DFT results

Task: estimate the SOGGA result for hexagonal intermetallic Ru7Ir3 [P-6m2] (remark: doubtful: it includes the strain energy of another functional's geometry).
Answer: formation energy 0.0 eV/atom

Q: What does DFT (PBEsol) give for orthorhombic intermetallic TaCo6Al5 [Cmmm]?
A: The density of electronic states g(E) within roughly 0.4 eV on either side of the Fermi level is 0.569 states/eV per atom, the spin polarisation near the Fermi level is 20.99 % and the highest spin magnetic moment among all atomic sites is 0.410 Bohr magnetons.

Q: What does r2SCAN meta-GGA give for tetragonal cesium thallium ruthenium bromide (CsTlRuBr6) [P42/mmc] (remark: doubtful: the run may have ended in a false, metastable or unconverged electronic or spin state)?
A: The formation energy is -1.1 eV/atom.

Q: What does PET-OMat-S (machine-learned potential) give for Fe6CoMn2Ni3 [P4mm]?
A: The mean atomic volume is 11 Å^3/atom.